{"compound": "Ir5Nb2Ru", "space_group": "Pbam, orthorhombic", "method": "r²SCAN", "mean Bader basin volume (Nb) [Å³]": 11.1, "mean Bader basin volume (Ru) [Å³]": 14.2, "mean Bader basin volume (Ir) [Å³]": 16.3}
{"compound": "CaGa7", "space_group": "C2/m, monoclinic", "method": "r²SCAN", "mean Bader basin volume (Ca) [Å³]": 15.0, "mean Bader basin volume (Ga) [Å³]": 20.6}
{"compound": "CaO6RhY2", "space_group": "P2_1/c, monoclinic", "method": "r²SCAN", "mean Bader basin volume (Y) [Å³]": 12.7, "mean Bader basin volume (Ca) [Å³]": 10.7, "mean Bader basin volume (Rh) [Å³]": 10.8, "mean Bader basin volume (O) [Å³]": 13.1}
{"compound": "Ge2LaYZn2", "space_group": "P6_3/mmc, hexagonal", "method": "r²SCAN", "mean Bader basin volume (La) [Å³]": 23.3, "mean Bader basin volume (Y) [Å³]": 16.7, "mean Bader basin volume (Zn) [Å³]": 18.3, "mean Bader basin volume (Ge) [Å³]": 26.8}